Simulation summary

Compound	Space group	Theory	Energy of mixing from BaCaSn and SrCaSn in the Pnma structure [meV/atom]
ordered Ba₀.₇₅Sr₀.₂₅CaSn	Pm, no. 6	DFT-HSE06	2.469
ordered Ba₀.₅Sr₀.₅CaSn	Pmn2₁, no. 31	DFT-HSE06	3.302